First-principles data

Ru5Rh3 [#10] by DFT-r2SCAN -> mean bond length at the Ru site for 12-fold coordination 2.680 Å